{"compound": "SnBiAs3S7", "space_group": "Cm", "method": "LC-ωPBE", "remark": "doubtful: it includes the strain energy of another functional's geometry", "energy of mixing from SnBi4S7 and SnAs4S7 in the Cm structure [meV/atom]": -1013}